DFT results

Formula  Space group  System  Functional  Result  experiment
MgLaSi<sub>2</sub>  No. 141  -  r2SCAN  E<sub>f</sub> -0.63 eV per atom  -
As<sub>4</sub>S<sub>4</sub>F<sub>6</sub>  No. 57  -  HSE06  calculated E<sub>g</sub> (direct) 3.36 eV; bandgap calculated with spin–orbit coupling (SOC) 3.19 eV  -
cubic N<sub>2</sub>O<sub>4</sub>  No. 204  -  r2SCAN+rVV10  calculated energy band gap 3.15 eV  -
FeCaF<sub>5</sub>  No. 14  -  r2SCAN+U  theoretical density 3.19 g/cm³; E<sub>hull</sub> (compound itself excluded from the hull) 15 meV per atom  density = 3.22 g/cm³
CaZnC<sub>2</sub>O<sub>6</sub>  No. 148  -  r2SCAN+rVV10  theoretical density 3.54 g/cm³; E<sub>hull</sub> (compound itself excluded from the hull) 6 meV per atom; atomization energy per atom 5.69 eV per atom  density = 3.445 g/cm³ (minrecordite, calculated from measured cell, X-ray density)
Bi<sub>12</sub>Pt<sub>4</sub>Sr  No. 204  -  r2SCAN+rVV10  E<sub>f</sub> -0.28 eV per atom  -
CdMgPo<sub>2</sub>  No. 160  -  r2SCAN  E<sub>f</sub> -0.57 eV per atom  -
Mg<sub>2</sub>BaP<sub>2</sub>  No. 164  -  G0W0 from r2SCAN (with r2SCAN's spin-orbit coupling added)  calculated minimum direct band gap (G0W0+SOC) 2.80 eV; calculated G0W0+SOC direct–fundamental gap difference 0.66 eV  -
ZnHgO<sub>2</sub>  No. 166  spin polarisation off  r2SCANh  calculated energy band gap 2.01 eV  -
NiNb<sub>3</sub>  No. 225  -  r2SCAN+rVV10  maximum on-site magnetic moment 0.51 μ_B; μ_0M_s 0.00 T; magnitude of the spin polarization at the Fermi level 0.00 %; ferromagnetic stabilization energy relative to the lowest competing magnetic order -22 meV per magnetic atom  -
Co<sub>3</sub>Nb<sub>2</sub>Si Laves phase  -  compare: elements  RPBE  volume calculated with the RPBE functional 13.07 A^3/atom; RPBE formation energy -0.434 eV per atom; RPBE max. site moment 0.00 μ_B  -
FeTaSi  No. 62  -  LDA  mean E<sub>vac</sub> for a set of vacancies 2.54 eV  -